Calculated properties

| Compound | Space group | Case | Method | Remark | Result |
|---|---|---|---|---|---|
| wurtzite CoO(0001) with 5.7 bridging OH per nm² (a model of cobalt's native oxide) | - | tricarbonyl(trimethylenemethane)ruthenium adsorbed on a full inhibitor layer of acetic acid (bound by AcOH + OH* → C2H3O2* + H2O; 5.7 per nm²), less one molecule per cell,, 1.40 nm² cell, gas at 10 Pa | transition-state theory on HSE06-D3(BJ)//r2SCAN+rVV10 | not checked against measurements; with estimated vibrations | log10 θeq of the intact molecule at 250 °C, neglecting reactions -7.9 |
| interstitial hydrogen in amorphous gallium zinc oxide (Ga:Zn = 1:1) | - | N = 162 atoms, sample 7 | HSE06 + transition-state theory with r2SCAN prefactors | a learned potential made the glass; the activation energy is too high, to judge by measurements | log D (base 10, D in cm²/s) at 100 °C with EF pinned at the CBM and trapping in the -1 charge state -18.9; log D (base 10, D in cm²/s) at 200 °C with EF pinned at the CBM and trapping in the -1 charge state -15.2; log D (base 10, D in cm²/s) at 300 °C with EF pinned at the CBM and trapping in the -1 charge state -12.8; log D (base 10, D in cm²/s) at 400 °C with EF pinned at the CBM and trapping in the -1 charge state -11.1 |
| amorphous In-Ga-Zn oxide (In:Ga:Zn = 1:3:2) | - | O atom (bonded to 2 In, 1 Ga and 1 Zn; to 1 In, 1 Ga and 2 Zn without the defect; 2.23 Å from the defect) at an O vacancy (charge 0; the missing O was bonded to 2 In and 1 Ga; nearest metals Ga at 1.6 Å, In at 1.7 Å, In at 2.2 Å, Zn at 2.7 Å and Ga at 2.7 Å) | DFT (r2SCAN) | not checked against measurements; a learned potential made the glass; with the core hole its sign may differ | initial-state ΔBE(O 1s) vs. the O mean in the defect-free film 0.14 eV; initial-state O 1s core-level shift (CLS) from the same atom's binding energy in the pristine structure 0.15 eV |
| interstitial C near the interface of SiO2 on 4H-SiC(1-100) | - | 1.1 Å into the amorphous SiO2 from interface 1, bonded to 1 C + 1 O at charge +2, bonded to 1 O + 2 Si at charge -2, Fermi level at the VBM of 4H-SiC, against graphite | HISS | one site in one model; not checked against measurements | defect formation energy E_f for q = +1 2.20 eV; defect formation energy E_f for q = 0 4.09 eV |
| gas-phase dissociation Rh(Me-amd)(C2H4)2 → Rh(C2H4)2 + Me-amd | - | Me-amd: N,N'-dimethylacetamidinato | B2GP-PLYP-D3(BJ)//ωB97X-D3(BJ) | not checked against measurements | BDE(0 K) 3.60 eV |
| TaC | Fm-3m | interstitial Si | DFT (r2SCAN) | not checked against measurements | Si defect formation energy (reference: elemental bulk Si) 7.43 eV |
| acid hydrolysis of the Si–N bond in the silicon nitride cluster model Si(OH)3-NH2 by H3O⁺ in aqueous solution | - | 1 further explicit water, etchant at 1 mol/L, associative path | r2SCAN-D4/SMD//B3LYP-D4 | this method missed its lab check; with so few waters the separated reactants lie too high, so the etchant seems too reactive | Gibbs energy change ΔG for forming the prereaction complex from the separated reactants at 25 °C -30.2 kJ mol⁻¹; G_rel of the 1st TS (forming Si–O bond, 25 °C, zero at separated reactants) -20.1 kJ mol⁻¹; G(adduct intermediate) − G(separated reactants) at 25 °C -29.1 kJ mol⁻¹; ΔG‡ of the second TS (Si–N scission with H transfer, 25 °C) measured from the separated reactants 5.8 kJ mol⁻¹; product-complex free energy at 25 °C, referenced to the free reactants -91.5 kJ mol⁻¹ |
| aqueous SiH3-F + H2O reaction (Si–F cleavage assisted by HF) | - | associative pathway, 3 additional explicit waters, etchant concentration 1 mol/L | ωB97M-V/SMD//B3LYP-D4 | this method missed its lab check; no saddle was found, so a constrained structure stands in for it | G_rel of the 1st TS (forming Si–O bond, 25 °C, zero at separated reactants) 27.8 kJ mol⁻¹ |
| COH* → CO* + H* on Ru(10-11) | - | - | harmonic transition-state theory on RPBE//rev-vdW-DF2 | - | 200 °C forward rate constant, log10(k/s⁻¹) 3.9; 300 °C forward rate constant, log10(k/s⁻¹) 5.6; 400 °C forward rate constant, log10(k/s⁻¹) 6.7; log10 of the site-normalized backward rate constant in s⁻¹ at unit coverages, 300 °C -0.7 |
| gas-phase electron-impact dissociative ionization SiHBr2I + e⁻ → H⁺ + SiBr2I + 2e⁻ | - | - | PBE0-D3(BJ)//ωB97X-D3(BJ) | not checked against measurements | thermodynamic energy threshold E_thr at 0 K 17.08 eV |
| amorphous mixed oxide of indium, gallium and zinc in the atomic proportions 3:1:2 | - | O atom (bonded to 2 In and 1 Ga at 1.83 to 2.15 Å), pristine, quenched model 4 | r2SCAN with semicore states | such values missed their lab check; a learned potential made the glass | ¹⁷O quadrupole coupling C_Q (eQV_zz/h) 5.52 MHz |
| TaCl5 adsorbed at the a-Si3N4 surface with 4.3 nm⁻² NH2 and 4.3 nm⁻² NH | - | 0.86 intact molecules per nm² | rev-vdW-DF2//r2SCAN+rVV10 | not checked against measurements; one small patch, and a learned potential made the glass; the surface is metastable, as it has a lower form; a bond of the surface opens | adsorption energy (negative if bound) -1.79 eV |
| SiF3N(CH3)2 adsorbed on the Si-terminated HfSi(210) surface (b < c < a) | - | - | rev-vdW-DF2 | this method missed its lab check on binding energies | harmonic free energy of adsorption at 10 Pa and 200 °C 0.49 eV; harmonic free energy of adsorption at 10 Pa and 300 °C 0.77 eV; harmonic free energy of adsorption at 10 Pa and 400 °C 1.05 eV |
| amorphous mixed oxide of indium, gallium and zinc in the atomic proportions 2:1:1 | - | mean spectrum of 32 random O atoms, free of defects, 1 eV spectral broadening, measured ZnO peak used as the energy calibration standard | r2SCAN with half a core hole | such values missed their lab check; a learned potential made the glass | rising-edge energy at 0.25 Mb in the O K-edge absorption spectrum 531.54 eV; O K-edge XAS centroid (528–548 eV) 538.63 eV; O K-edge XAS peak position (1st of 2 peaks) 533.6 eV; O K-edge photoabsorption peak location (no. 2 of 2) 538.0 eV |
| reaction Rh(C2H4)2Cp(g) + 9 NH3(g) → Rh(s) + 9 HCN(g) + 31/2 H2(g) | - | - | ωB97M-V with measured sublimation enthalpies | this method missed its lab check | heat of reaction at 298 K (ΔH) 15.10 eV |
| interstitial hydrogen in amorphous indium zinc oxide (In:Zn = 1:5) | - | model 1 (150 atoms/cell), Fermi level at EC, reservoir ½H2 | DFT (r2SCAN) | a learned potential made the glass; the activation energy is too high, to judge by measurements | E_f + Em (lowest formation energy, long-range migration barrier), q = +1 -0.11 eV |